DFT results

[one-shot HSE06 on r2SCAN+rVV10 orbitals and geometries] substrate-free ZrO2 film 8 cation layers thick, cut parallel to the (110) plane of the monoclinic P21/c crystal, with 2 H2O taken up on each face per 39 Å² cell (remark: not checked against measurements): energy relative to the bulk monoclinic (P21/c) phase and free H2O at 0 K = 51.0 meV per cation
[HSE06 on r2SCAN+rVV10 geometries] unsupported 4-cation-layer (010) slab cleaved from ferroelectric o-HfO2 (Pca21), polar axis c, with 2 H2O taken up on each face per 26 Å² cell (remark: not checked against measurements): energy relative to the bulk monoclinic (P21/c) phase and free H2O at 0 K = 41.5 meV per cation, energy of the crystal that it was cut from relative to the bulk monoclinic (P21/c) phase = 72.4 meV per cation
[r2SCAN on r2SCAN+rVV10 geometries] vacuum-separated Hf0.5Zr0.5O2 (101) slab containing 6 cation planes and constructed from the tetragonal structure (space group P42/nmc), indexed on a 3.6 × 3.6 × 5.2 Å cell, Hf and Zr in alternate planes, with 2 H2O taken up on each face per 45 Å² cell (remark: not checked against measurements): energy relative to the bulk monoclinic (P21/c) phase and free H2O at 0 K = 177.1 meV per cation, energy of the crystal that it was cut from relative to the bulk monoclinic (P21/c) phase = 114.1 meV per cation